Within a photodiode's simulation (drift-diffusion, with HSE06's gap and AMSET on r2SCAN's bands), PbSn9O20 [P2/m] (wavelength: 355, thickness: 2000, diameter: 50, bias: 3, gap: HSE06, bands: semilocal) is found to have a bandwidth (BW) as a photodiode of 10.32 GHz, a quantum efficiency under 355 nm illumination of 100 %, a bandwidth-efficiency product of 10.32 GHz and a J$_{sat}$ of 706.9 A/cm².
Within r2SCAN+rVV10, the (10-11) surface plane of InAlAs$_2$ [No. 160] is found to have a surface energy of 0.99 J/m^2.